DFT results

With r²SCAN+rVV10, we obtain for Ca4SnSe5 in C2/m a compression modulus of 54 GPa.
Calculations on Sc2RhGe in P21/m with r2SCAN yield a compression modulus of 102 GPa.
With r2SCAN, we obtain for Mn5Ru3 in Cmmm a compression modulus of 158 GPa.
With r2SCAN, we obtain for Pb2TmSbO6 in C2/c a compression modulus of 128 GPa.
Calculations on Fe3Ge in Pm-3n with r2SCAN yield a compression modulus of 163 GPa.
With r2SCAN, we obtain for Mn3FeS6 in R-3 a compression modulus of 55 GPa.
With r2SCAN, we obtain for La2IrSi3 in Fmmm a compression modulus of 103 GPa.
Calculations on Sc4GaC2As in P-6m2 with r2SCAN yield a compression modulus of 104 GPa.